DFT results

| Compound | Space group | Functional | Remark | Result |
|---|---|---|---|---|
| La2SnSe4 | C2/m | r2SCAN+rVV10 | - | single-crystal elastic constant C11 39.5 GPa; single-crystal elastic constant C12 26.4 GPa; single-crystal elastic constant C13 29.8 GPa; single-crystal elastic constant C22 81.6 GPa; single-crystal elastic constant C23 37.9 GPa; single-crystal elastic constant C33 85.7 GPa |
| Al4Ga2NiLa | P4/mmm | r2SCAN | - | average Bader charge of La 1.39 e; average Bader charge of Ni -3.42 e; average Bader charge of Ga -1.81 e; average Bader charge of Al 1.41 e |
| BiFeSc4 | C2/c | r2SCAN | - | shear modulus 19.7 GPa; modulus of elasticity in tension 53.0 GPa; Poisson's ratio σ 0.35; density ρ 5.41 g/cm^3; modulus of hydrostatic compression 58.3 GPa; A^U 7.6 |
| FeGeF6 | P-1 | r2SCAN+U | - | shear modulus 22.9 GPa; modulus of elasticity in tension 55.4 GPa; Poisson's ratio σ 0.21; density ρ 4.12 g/cm^3; modulus of hydrostatic compression 27.5 GPa; A^U 3.2 |
| GaCu5Ni6 | Immm | r2SCAN | - | ΔHf 0.0 eV/atom |
| BiHo2Na3O6 | C2/m | HSE06 | 4f levels left out | computed band gap 4.4 eV |
| Zn6Pt2Rh | C2/m | r2SCAN | - | average Bader charge of Rh -0.43 e; average Bader charge of Pt -1.00 e; average Bader charge of Zn 0.40 e |
| Mo2TbSbO9 | C2/c | r2SCAN | - | electron density-of-states effective mass 3.3 m₀; effective density of states for electrons at room temperature 1.5e+20 per cm³; energy offset of the second conduction band from the first 0.03 eV; hole effective mass mh* 13 m₀; density-of-states mass md* for holes 8.3 m₀; effective density of states for holes at room temperature 6e+20 per cm³ |
| Y4W2Zn3C3 | C2/c | r2SCAN | - | Y 4d partial density of states at the Fermi level per eV per Y atom 0.58; W 5d partial density of states at the Fermi level per eV per W atom 0.70; Zn 3d partial density of states at the Fermi level per eV per Zn atom 0.011; C 2p partial density of states at the Fermi level per eV per C atom 0.20 |
| C6H24B2CrN2 | C2/c | r2SCAN+rVV10 | - | 2p orbital population per N atom (occupied states) 3.1; centre of gravity of the occupied N 2p states with respect to the top of the valence band -5.80 eV; 1s orbital population per H atom (occupied states) 0.8; centre of gravity of the occupied H 1s states with respect to the top of the valence band -5.52 eV; 3d orbital population per Cr atom (occupied states) 4.6; centre of gravity of the occupied Cr 3d states with respect to the top of the valence band -1.26 eV |
| Pt2RhNi | P4/mmm | r2SCAN | - | 3d orbital population per Ni atom (occupied states) 8.7; barycentre of the filled part of the Ni 3d band referenced to the Fermi energy -2.21 eV; 4d orbital population per Rh atom (occupied states) 8.3; barycentre of the filled part of the Rh 4d band referenced to the Fermi energy -2.74 eV; 5d orbital population per Pt atom (occupied states) 8.9; barycentre of the filled part of the Pt 5d band referenced to the Fermi energy -3.84 eV |
| Y4PdCu3 | Pmm2 | r2SCAN | - | hyperbolic bandwidth 0.00 eV; avg. Im ε_inter for λ from 800 to 2500 nm 41 |
| Fe4OF7 | Cm | r2SCAN+U | - | spontaneous magnetization 0.57 T |
| Cr2GaNa3O6 | C2/m | r2SCAN+U | - | average Bader charge of Na 0.86 e; average Bader charge of Ga 1.94 e; average Bader charge of Cr 1.83 e; average Bader charge of O -1.36 e |
| CaAg2Sn | Pmmn | r2SCAN | metallic, and in good metals electrons carry most of the heat | B/G 2.20; longitudinal elastic wave velocity (vl) 3.01 km s⁻¹; sound velocity vT (shear mode) 1.60 km s⁻¹; mean sound speed 1.79 km s⁻¹; θ_Debye 188 K; amorphous limit of the lattice thermal conductivity 0.43 W/(m K) |
| Pt5Pd5Mn2 | C2/m | r2SCAN | - | volume 15 A^3/atom |
| Zr2CsCl7 | P2_1/m | r2SCAN+rVV10 | - | magnitude of the Zr quadrupole coupling constant 31.6 MHz; highest Zr NQR frequency 9.09 MHz |
| Zn2V | I4/mmm | r2SCAN | - | mean atoms-in-molecules (AIM) basin volume for V 12.2 Å3; mean atoms-in-molecules (AIM) basin volume for Zn 14.6 Å3 |
| MgVO(PO4) | P-1 | r2SCAN+U | - | total magnetic moment per atom 0.2 μ_B/atom |
| HfSrO3 | Imma | r2SCAN | - | volume 14 A^3/atom |
| Ti4Mn3Rh | Pmmm | r2SCAN | - | shear modulus 70.0 GPa; modulus of elasticity in tension 178 GPa; Poisson's ratio σ 0.27; density ρ 6.95 g/cm^3; modulus of hydrostatic compression 129 GPa; A^U 0.33 |
| NpBiK2O6 | Fm-3m | r2SCAN | - | average Bader charge of K 0.87 e; average Bader charge of Bi 2.06 e; average Bader charge of Np 2.90 e; average Bader charge of O -1.12 e |
| Pa3LiRb4Te8 | R-3m | r2SCAN+rVV10 | - | mean atoms-in-molecules (AIM) basin volume for Rb 29.8 Å3; mean atoms-in-molecules (AIM) basin volume for Li 4.6 Å3; mean atoms-in-molecules (AIM) basin volume for Pa 23.9 Å3; mean atoms-in-molecules (AIM) basin volume for Te 50.2 Å3 |
| Mo2Sm2C3 | C2/m | r2SCAN | - | average Bader charge of Sm 1.56 e; average Bader charge of Mo 0.93 e; average Bader charge of C -1.66 e |
| Co3CrAs4 | Pm | r2SCAN | - | bulk modulus K 116 GPa |
| Au2PdIrBa8 | P2/m | r2SCAN | - | mean atoms-in-molecules (AIM) basin volume for Ba 43.0 Å3; mean atoms-in-molecules (AIM) basin volume for Ir 49.0 Å3; mean atoms-in-molecules (AIM) basin volume for Pd 49.2 Å3; mean atoms-in-molecules (AIM) basin volume for Au 54.1 Å3 |
| ScBaBSe4 | P2_1/m | HSE06 | - | computed smallest direct gap 2.04 eV; computed Eg^SOC 1.83 eV |
| Pa2Y5O12 | C2/m | r2SCAN | - | total magnetic moment per atom 0.1 μ_B/atom |
| VLi2RbS4 | Ama2 | r2SCAN+rVV10 | - | distance between the nearest vanadium and sulfur atoms 2.12 Å; distance between the nearest lithium and sulfur atoms 2.39 Å; distance between the nearest rubidium and sulfur atoms 3.45 Å |
| NpRu2Si2 | I4/mmm | r2SCAN | - | computed Eg^SOC 0.00 eV |
| C13H14Cl2N2O2RuS | P-1 | r2SCAN+rVV10 | - | m*h (3° off [110]) 36 m₀ |
| Sc4AsP2Se | P2/m | r2SCAN | - | distance between the nearest scandium and phosphorus atoms 2.63 Å; distance between the nearest scandium and arsenic atoms 2.73 Å; distance between the nearest scandium and selenium atoms 2.76 Å |